[HSE06] cubic Sc2O3 (Ia-3), Mg on Sc's site next to a vacancy of Sc, in its lowest form at each charge (remark: the spin is unsure; its two charges lie on unlike sites or axes; not checked against measurements): acceptor ionization energy (-1/0) = 1.39 eV, ∂(ε(0/-1) − E_VBM)/∂P = 0 meV/GPa, pressure dependence of the (0/-1) level depth below EC, d(EC − ET)/dP = 8 meV/GPa
[r2SCAN with HSE06 band edges] ordered Hf0.5Zr0.5O2 (P21), Hf-site Re (Re(Hf)), ordered phase of the alloy (remark: spin-orbit coupling matters here, and is left out; less sure for a partly filled d or f shell; the host's gap may be too narrow): transition level ε(+2/+3) measured from the VBM = 1.63 eV, transition level ε(+2/+3) measured down from the CBM = 4.07 eV, transition level ε(+1/+2) measured from the VBM = 1.92 eV, transition level ε(+1/+2) measured down from the CBM = 3.79 eV, transition level ε(0/+1) measured from the VBM = 3.04 eV, donor ionization energy (0/+1) = 2.66 eV
[rev-vdW-DF2] Zr_ad on free-standing ML 2H-MoSe2 (remark: such values missed their lab check): transition level ε(+1/+2) measured from the VBM = -0.11 eV, transition level ε(+1/+2) measured down from the CBM = 1.60 eV, vacuum-referenced (+2/+1) charge transition level = -5.64 eV
[DD-r2SCAN] diamond cubic Si (Fd-3m), Al on Si's site next to Zn on Si's site, in its lowest form at each charge: acceptor ionization energy (-1/0) = 0.20 eV, ∂(ε(0/-1) − E_VBM)/∂P = -4 meV/GPa, pressure dependence of the (0/-1) level depth below EC, d(EC − ET)/dP = -13 meV/GPa
[DD-r2SCAN] wurtzite AlN (P63mc), Mg on Al's site, net spin 1 μB at charge 0 and 0 μB at charge -1: acceptor ionization energy (-1/0) = 1.17 eV, transition level ε(-1/0) measured down from the CBM = 5.48 eV [experiment: AlN (P63mc): defect level above the valence band = 510 meV (for Mg, acceptor, approximate value, optical and electrical measurements)]
[r2SCAN+rVV10 with HSE06 band edges] ordered Mg0.75Cd0.25Te (P-43m), Mg-site Fe (Fe(Mg)), ordered phase of the alloy (remark: spin-orbit coupling matters here, and is left out; less sure for a partly filled d or f shell; the host's gap may be too narrow; this method missed its lab check): transition level ε(0/+1) measured from the VBM = 0.83 eV, donor ionization energy (0/+1) = 1.92 eV, acceptor ionization energy (-1/0) = 2.33 eV, transition level ε(-1/0) measured down from the CBM = 0.43 eV
[r²SCAN] InGaZnO4 (P2/m), Al on Ga's site next to a vacancy of Zn, with its cations ordered, net spin 1 μB at charge -1 and 0 μB at charge -2 (remark: one charge is never the lowest (negative U); this method missed its lab check): transition level ε(-2/-1) measured from the VBM = 0.52 eV, transition level ε(-2/-1) measured down from the CBM = 1.28 eV
[r²SCAN] interstitial Co in amorphous Hf2Si2O5N2, average of the lowest-energy sites of the cells (remark: not checked against measurements; a learned potential made the glass): transition level ε(+1/+2) measured from the VBM = 1.84 eV, transition level ε(0/+1) measured from the VBM = 2.18 eV, acceptor ionization energy (-1/0) = 2.59 eV
[rev-vdW-DF2] Mn_ad on free-standing ML 2H-MoS2 (remark: such values missed their lab check): transition level ε(+1/+2) measured from the VBM = -0.27 eV, transition level ε(+1/+2) measured down from the CBM = 2.00 eV, vacuum-referenced (+2/+1) charge transition level = -6.43 eV
[HSE06] luzonite Ga0.75Al0.25As (P-43m), Cu at an interstitial site (Cu(i)), ordered phase of the alloy (remark: a lower state may be missing; the guest may have taken a host atom's site; less sure for a partly filled d or f shell; a charge may not be stable; this method missed its lab check): transition level ε(-1/+1) measured from the VBM = 1.58 eV, transition level ε(-1/+1) measured down from the CBM = 0.09 eV
[HSE06] 1T-HfS2 (monolayer, free-standing), defect: Si adatom (remark: the carrier is lower when delocalised; such values missed their lab check): acceptor ionization energy (-1/0) = 2.34 eV, transition level ε(-1/0) measured down from the CBM = -0.15 eV, vacuum-referenced (0/-1) charge transition level = -4.72 eV
[r2SCAN with HSE06 band edges] ordered In0.25Al0.75As (P-43m), Pd at an interstitial site (Pd(i)), ordered phase of the alloy (remark: a lower state may be missing; less sure for a partly filled d or f shell): transition level ε(0/+1) measured from the VBM = 0.19 eV, donor ionization energy (0/+1) = 1.96 eV
[HISS] sapphire (alumina), H–C complex (H(i)–C(O)), total magnetization (μB): 1 for q = +2, 0 for q = +1, metastable minimum for q = +2 (remark: one charge is never the lowest (negative U); this method missed its lab check): transition level ε(+1/+2) measured from the VBM = 2.53 eV, transition level ε(+1/+2) measured down from the CBM = 6.91 eV
[r2SCAN+rVV10 + spin-orbit coupling] P_O defect in a free-standing BiOCl monolayer (remark: such values missed their lab check): transition level ε(-1/+1) measured from the VBM = 1.89 eV, transition level ε(-1/+1) measured down from the CBM = 0.96 eV, vacuum-referenced (+1/-1) charge transition level = -5.85 eV
[HSE06] magnesium oxide, Mg-site vanadium, net spin moment: 2 μB for charge +1, 3 μB for charge 0: transition level ε(0/+1) measured from the VBM = 3.71 eV, donor ionization energy (0/+1) = 2.83 eV
[G₀W₀@r2SCAN + r2SCAN+rVV10 relaxation energies] rock salt lead selenide (Fm-3m), Pb-site W (W(Pb)) (remark: spin-orbit coupling matters here, and is left out; less sure for a partly filled d or f shell; a charge may not be stable; not converged with the cell's size; not checked against measurements): transition level ε(+3/+4) measured from the VBM = 0.48 eV
[DD-RSH-CAM] alpha-calcium fluoride, Ag at an interstitial site (Ag(i)) (remark: a lower state may be missing; the guest may have taken a host atom's site; less sure for a partly filled d or f shell; the host's gap may be too wide; this method missed its lab check): transition level ε(-1/+1) measured from the VBM = 10.51 eV, transition level ε(-1/+1) measured down from the CBM = 2.83 eV
[G₀W₀@r2SCAN + r2SCAN relaxation energies] ordered In0.25Al0.75P (P-43m), P-site Si (Si(P)), ordered phase of the alloy (remark: the host's gap may be too narrow; not converged with the cell's size; not checked against measurements): transition level ε(0/+1) measured from the VBM = 0.34 eV, acceptor ionization energy (-1/0) = 0.80 eV
[r2SCAN+rVV10] Si on Ge's site in free-standing monolayer GeSe (puckered) (remark: one charge is never the lowest in HSE06 (negative U); such values missed their lab check): acceptor ionization energy (-1/0) = 1.89 eV, transition level ε(-1/0) measured down from the CBM = -0.28 eV, vacuum-referenced (0/-1) charge transition level = -3.10 eV
[DD-r2SCAN] hafnium oxide (Pca21), N–C complex (N(O)–C(O)), ground-state configuration in each charge state (remark: its two charges lie on unlike sites or axes; not checked against measurements): transition level ε(+1/+3) measured from the VBM = 3.27 eV, ∂(ε(+3/+1) − E_VBM)/∂P = -6 meV/GPa, pressure dependence of the (+3/+1) level depth below EC, d(EC − ET)/dP = 18 meV/GPa
[HSE06] zinc blende ZnS, Zn-site Pb (Pb(Zn)), ground-state configuration in each charge state (remark: not checked against measurements): transition level ε(0/+1) measured from the VBM = 1.12 eV, ∂(ε(+1/0) − E_VBM)/∂P = 13 meV/GPa, pressure dependence of the (+1/0) level depth below EC, d(EC − ET)/dP = 50 meV/GPa
[DD-RSH-CAM] rock salt lead sulfide, O at an interstitial site (O(i)) (remark: a lower state may be missing; spin-orbit coupling matters here, and is left out; this method missed its lab check): transition level ε(-2/0) measured from the VBM = 0.26 eV, transition level ε(-2/0) measured down from the CBM = 0.33 eV
[DD-RSH-CAM] hexagonal lanthanum oxide, La-site Ir (Ir(La)) (remark: spin-orbit coupling matters here, and is left out; less sure for a partly filled d or f shell; r2SCAN misplaces the host's 4f levels; the host's gap may be too wide): transition level ε(-4/-2) measured from the VBM = 4.80 eV, transition level ε(-4/-2) measured down from the CBM = 1.43 eV
[DD-r2SCAN] zinc blende Si0.5Ge0.5, H–vacancy complex (H(i)–V(Si)), ordered compound, not a random alloy, M_tot(q = 0) = 1 μB, M_tot(q = -1) = 2 μB (remark: the spin is unsure): acceptor ionization energy (-1/0) = 0.41 eV, transition level ε(-1/0) measured down from the CBM = 0.69 eV